Simulation summary

r2SCAN on r2SCAN+rVV10 geometries predicts that a surface O atom (bonded to Si, and to Sn of the adsorbate; 0.2 Å below the adsorbate-free surface's top heavy atom; one of 2 alike) beside the adsorbed product of the step O-H* + O-Sn(NMe2)3* → (O)2Sn(NMe2)2* + HNMe2 (earlier: Sn(NMe2)4 binds at O-H and loses NMe2 as HNMe2) on am-SiO2 with a surface OH concentration of 4.1 per nm² (adsorbed at an areal density of 0.69/nm²) (remark: one small patch, and a learned potential made the glass; the surface is metastable, as it has a lower form; the product may have lower forms) has a Bader charge of O (ground state) of -1.45 e, a Bader charge of O (with the core hole, counting its charge) of -0.83 e and a range of the initial-state O 1s shifts over the like atoms (highest less lowest) of 0.15 eV.